Simulation summary

1. ZnO in the flat-layer P6_3/mmc-type hexagonal structure (planarity imposed), 33.3% of cation sites occupied by Sr, cell and ions relaxed to zero stress, single Zn₃₂Sr₁₆O₄₈ SQS cell: HSE06 on r2SCAN+rVV10 geometries (remark: this method missed its lab check) calculated Eg (counting any defect levels) 3.00 eV